DFT results

crystal, system, functional, remark, result
"Si(111), with one OH on each top Si atom", "band of the symmetric Si-C stretch of CH3 bonded to Si (mixed with the symmetric Si-O stretch of O bonded to two Si; one mode per cell) at the reacting site after the step O-H* + SiMe3(NMe2) → O-SiMe3* + HNMe2, 1.2 nm² cell", GGA-PBEsol, an idealized termination; the product may have lower forms, average length of the stretching bonds 1.869 Å
an extra Zr atom in amorphous TaC, "relaxed from the largest voids, mean over sites", PBEsol on r2SCAN geometries, "not checked against measurements; a learned potential made the glass; an estimate, as the glass settled further at some sites; the glass settled further at some sites", solution energy with bulk zirconium as the reference state -2.28 eV